Computed values

Within r2SCAN molecular dynamics, the recoil ejection of O from the surface of bare anatase TiO2(101) (kick along the outward normal to the O atom, which has 2 O-Ti bonds to the surface and is outermost, 1.16 nm² cell at 0 K, one trajectory after a recoil of 9.947 eV) is found to have a height gained by the oxygen atom after 5.09 fs of 0.54 Å, a height gained by the oxygen atom after 11.2 fs of 1.06 Å, a height gained by the oxygen atom after 18.98 fs of 1.59 Å, a height gained by the oxygen atom after 26.69 fs of 2.01 Å, a height gained by the oxygen atom after 37.64 fs of 2.51 Å and a height gained by the oxygen atom after 52.86 fs of 3.05 Å.

The recoil ejection of O from the surface of bare (010) surface of α-MoO3 (O sitting 1.95 Å below the top atom, 2-fold coordinated to substrate Mo, one run after a 10.34 eV kick straight out along the normal, lateral cell area 1.29 nm², 0 K) was studied in r2SCAN molecular dynamics, where its height gained by the oxygen atom after 61.06 fs equals 3.55 Å, its height gained by the oxygen atom after 82.06 fs equals 4.05 Å, its height gained by the oxygen atom after 105.27 fs equals 4.56 Å, its height gained by the oxygen atom after 125.55 fs equals 5.02 Å and its height gained by the oxygen atom after 149.55 fs equals 5.57 Å.